monoclinic NbMoAs₄ (space group C2/m, No. 12) by DFT (PBEsol) => density of states within about 0.2 eV of the Fermi level 0.565 states/eV per atom
Co3Pt2Cu3 (space group P4mm) by MACE-MPA-0 (machine-learned potential) => elastic constant C44 102.0 GPa, Poisson's ratio (Hill average) 0.304
hexagonal WC (tungsten monocarbide) (space group P6₃mc, No. 186), (11-20) slab, 9.4 Å thick by DFT (PBE) => surface energy 2.04 J/m² [observed: WC (P-6m2): mean surface energy = 2.8 J/m²]
tetragonal Sr₂RuNbO₆ (space group I4/m, No. 87) by DFT (PBEsol) => net moment 0.10 μB per atom
cubic LiAg₂Ga (space group Fm-3m, No. 225), Ga-site Si, 1 in every 8 substituted by DFT (PBEsol) => lattice constant a 6.239 Å, mean distance from the doped site to its 8 nearest neighbours 2.668 Å, change in volume per atom -0.394 %
orthorhombic MgCdZn₂O₄ (space group Amm2, No. 38) by PBEsol+D3 => calculated widest gap near the Fermi level 0.663 eV, calculated gap between filled and empty levels 0.663 eV
cubic Co₃Fe (space group Pm-3m, No. 221), neutral Fe-on-Co antisite, 32-atom supercell, Fe-rich conditions by SevenNet-l3i5 (machine-learned potential) => defect formation energy -0.17 eV
rhombohedral ScInAl₂O₆ (space group R3, No. 146) by DFT (r2SCAN) (remark: doubtful: it includes the strain energy of another functional's geometry) => energy of mixing from ScAlO3 and InAlO3 in the R3c structure 4.034 meV/atom
B2 HfCo, (110) slab, 11.2 Å thick by PW91 => density of states within about 0.2 eV of the Fermi level 0.687 states/eV per atom, largest spin moment on one atom 0.775 μB
trigonal Pd₄TeSe₇ (space group P3m1, No. 156) by DFT (PBE) (remark: doubtful: it includes the strain energy of another functional's geometry) => energy of formation -0.25 eV per atom
tetrataenite (NiFe), neutral interstitial O, periodic cell with 32 atoms by DFT (r2SCAN) => density of states within about 0.4 eV of the Fermi level 0.565 states/eV per atom, spin polarisation near the Fermi level -52.90 %, largest spin moment on one atom 2.904 μB
tetragonal Hf₃Ge₂ (space group P4/mbm, No. 127), (100) slab, 7.1 Å thick by DFT (r2SCAN) (remark: doubtful: it includes the strain energy of another functional's geometry) => surface energy 2.31 J/m²
monoclinic Ga₅PAs₄ (space group Cm, No. 8), neutral As monovacancy (site 1 of 4), periodic cell with 30 atoms by PBE0 (remark: doubtful) => net spin moment of the cell 1 μB, largest spin moment on one atom 0.133 μB
trigonal BeZn₂S₂Se (space group P3m1, No. 156), (11-20) slab, 7.5 Å thick by DFT (r2SCAN) => ionization potential 6.20 eV
InAl2BSb4 (space group R3m) by DFT-LDA => lattice constant a 4.217 Å, lattice constant c 41.93 Å, density 5.142 g/cm³, mean distance to the nearest neighbour 2.518 Å, shortest distance between two atoms 2.244 Å
tetragonal SiC (carborundum) (space group I-4m2, No. 119), C-site B, biaxial ε∥ = +1% on (001), doping level 1/27 by DFT (r2SCAN) (remark: doubtful: the moment doesn't fit the electron count, so bands are partly filled on this k-mesh) => net spin moment of the cell 0.784 μB, largest spin moment on one atom 0.143 μB
tetragonal Mg₂Ir₅CoB₂ (space group P4/mbm, No. 127) by DFT (PBEsol) => energy of formation -0.35 eV per atom
trigonal WMoSe₄ (space group P-3m1, No. 164), neutral Mo monovacancy, pure-element reservoirs, 36-atom supercell by MACE-MPA-0 (machine-learned potential) (remark: doubtful: it includes the strain energy of another functional's geometry) => defect formation energy 3.77 eV
tetragonal InBi (indium monobismuthide) (space group P4/nmm, No. 129) by DFT (PBEsol) (remark: doubtful) => density of states within about 0.2 eV of the Fermi level 0.283 states/eV per atom
Sn2GeSiO8 (space group Cmm2), neutral O vacancy (site 4 of 4), 24-atom cell, from the pure elements by DFT (PBEsol) => defect formation energy 4.25 eV
monoclinic Mg₅Se₂Te₃ (space group C2/m, No. 12), (100) slab, 9.2 Å thick by PBE0@PBE => calculated smallest direct gap 3.018 eV
covellite copper(II) sulphide (space group P6₃/mmc, No. 194), neutral S monovacancy (4-fold site), periodic cell with 36 atoms by DFT (PBE) => mean outward shift of the defect site's first shell of neighbours 0.357 Å, largest shift of a host atom 0.567 Å
trigonal Ti₃VAl₂C₂ (space group P3m1, No. 156), Ti-site Ta (site 3 of 3), 1 in every 12 substituted by DFT (r2SCAN) => density of states within about 0.4 eV of the Fermi level 0.417 states/eV per atom
Re2AlB2 (space group Cmmm), (110) surface, 11.7 Å film by DFT (PBE) (remark: doubtful: it includes the strain energy of another functional's geometry) => surface energy 2.71 J/m²